Eu3Zn6As4P2 (C2/m)
functional: MACE-MPA-0 (machine-learned potential)
volume per atom: 21 A^3/atom

cesium strontium bromide (CsSrBr3) (Pnma)
functional: PET-OMat-S (machine-learned potential)
volume per atom: 42 A^3/atom